{"compound": "monoclinic Na3Mn2OsO6", "space_group": "C2/m", "method": "r2SCAN+U", "density [g/cm³]": 5.67, "energy above competing phases [meV/atom]": 47}